Computed values

Crystal; Space group; System; Functional; Remark; Result
Mo4BSi; P4/mcc, #124; -; PET-OMAD-S (machine-learned potential); -; formation energy -0.35 eV per atom
(10-10)-oriented ZrCu2Ga surface; P6_3/mmc, #194; 10.8 Å thin film; r²SCAN; -; work function 3.57 eV
WMo2SnS8; P3m1, #156; V_Mo[0] (site 2 of 2), 36-site supercell, all Δμ = 0 relative to the elemental phases; r2SCAN+rVV10; -; formation energy 6.08 eV
KPO2F2; Pnma; Si substituting for P, 1 in 4; r²SCAN; -; "net spin moment of the cell 1 μB; largest spin moment on one atom 0.414 μB"
RbSr2BiO5; Immm, #71; -; SOGGA; -; "computed widest gap near the Fermi level 1.319 eV; computed gap between filled and empty levels 1.319 eV"
413 MAX phase Ti4AlN3; -; Fe_Ti (6-fold site), with 12.5% iron; GGA-PBEsol; doubtful: the moment doesn't fit the electron count, so bands are partly filled on this k-mesh; "net spin moment of the cell 3.598 μB; largest spin moment on one atom 3.125 μB"
Hf4SnAsN2; P-6m2, #187; Zr_Hf (site 2 of 2), 1 in every 16 substituted; r²SCAN; doubtful; density of states within about 0.4 eV of the Fermi level 0.361 states/eV per atom
CaBi2HfO6; R3; Hg substituting for Bi (site 2 of 2), 1 in 6; LDA; doubtful: it includes the strain energy of another functional's geometry; substitution energy 3.10 eV
(1 0 1)-oriented Ti4CrGe3 surface; I4/mcm, #140; 8.8 Å thin film; HSE; -; density of states within about 0.2 eV of the Fermi level 0.557 states/eV per atom
Ba2AuSb; Fm-3m; neutral Au-on-Sb antisite, 32-atom cell; GAM; -; largest spin moment on one atom 0.024 μB
Y3Pd2Cu; P-3m1; Li substituting for Pd (site 3 of 3), 1 in 12; GGA-PBEsol; -; substitution energy 1.75 eV
ordered Si0.5Ge0.125Sn0.375; P3m1, #156; Ge_Si[0] (site 3 of 4), 32 atoms per supercell; r²SCAN; -; density of states within about 0.4 eV of the Fermi level 0.036 states/eV per atom
Be3Se2S; C2/m, #12; -; sX-LDA; doubtful; electron effective mass 0.47 electron masses
Pt4Ag2SeS5; Cm; -; GGA-PBEsol; -; bulk modulus 75 GPa
(1 1 0)-oriented NbAu4Ag surface; P4/mmm, #123; 6.1 Å thin film; LDA; -; work function 4.96 eV
MgCd3Hg3S7; P1, #1; Al_Hg (site 1 of 3), 1 in every 6 substituted; r²SCAN; -; substitution energy -1.68 eV